First-principles data

At the WC level, monoclinic Ru₄Pd₂Ni₂Si₅Ge₃ (Cm) (remark: doubtful: it includes the strain energy of another functional's geometry) shows a ΔE_mix vs. Pm Ru₂PdNiGe₄ and Pm Ru₂PdNiSi₄ of 12.33 meV atom⁻¹.